Calculated properties

NaPuWO4(SO4) (I-4) by hybrid DFT (HSE06) → calculated bandgap 3.1 eV
C₈H₂₄O₄P₂S (P4₂/nmc, #137) by hybrid DFT (HSE06) → calculated bandgap 5.8 eV
FeSn2F6 (P-1) by hybrid DFT (HSE06) → calculated bandgap 3.8 eV
C₃H₁₂N₁₂O₃ (P-1, #2) by hybrid DFT (HSE06) → calculated bandgap 4.5 eV
Li3CuAl2O6 (C2/m) by hybrid DFT (HSE06) → calculated bandgap 3.0 eV
rubidium lithium mercury chloride RbLiHg₂Cl₆ (R-3, #148) by hybrid DFT (HSE06) → calculated bandgap 3.9 eV
Cs9ScO4 (I4/mcm) by hybrid DFT (HSE06) → calculated bandgap 0.0 eV
intermetallic RuIr₅Ga₆ (Immm, #71) by DFT (r2SCAN) → calculated bandgap 0.0 eV